First-principles data

| Compound | Symmetry | Case | Functional | Electron effective mass [m_e] |
|---|---|---|---|---|
| As6 Ga5 In1 | P3m1 | - | r2SCAN | 0.04 |
| Cr1 I2 | P2_1 | under biaxial strain of +4.5% in the (010) plane, other dimensions fixed | PBE+D3(BJ) | 1.10 |